First-principles data

the reaction Ru(hfac)* + O* → Ru* + CF3C(O)2CHC(CF3)O* on Ru(0001) (hfac: hexafluoroacetylacetonate) was studied in rev-vdW-DF2 (remark: the saddle is only one stage's, and another may be higher; the barrier may be far too high, as the path may not begin at the reactant's lowest pose; DFT didn't follow the whole path), where its magnitude of the transition state's imaginary frequency (rigid slab) equals 34 cm-1. Within rev-vdW-DF2, the reaction RuCp2* → Ru(cyclo[CCHCHCHCH])(Cp)* + H* on Al-terminated RuAl(100) precovered with 22.3 Ru per nm² (periodic surface cell of 1.61 square nanometres) (remark: the program warned about an electronic state; the search may have missed a lower arrangement of the layer) is found to have a magnitude of the transition state's imaginary frequency (rigid slab) of 993 cm-1.